BiRhSe [P213] by DFT (r2SCAN) → V/N 21 Å³/atom
Zr10Ga3Sb3 [P-62m] by r2SCAN+rVV10 → V/N 21 Å³/atom